Computed values

Crystal  Case  Functional  Minimum Wiberg bond order between Ba and a carboxyl O of the ligand  Highest Wiberg bond index for coordination of the ligand's carboxyl oxygen to barium  Smallest WBI between Ba and a coordinated water molecule  Maximum Ba–OH₂ Wiberg bond index
aqueous-phase [Ba(C₂HO₄)(H₂O)₇]+  tricapped trigonal prismatic, singlet, ligand bound by 2 carboxyl O, protonated at carboxyl O; ligand, in any protonation state: oxalate  ωB97M-V/SMD//B3LYP-D4 with no outer waters  0.04  0.05  0.03  0.04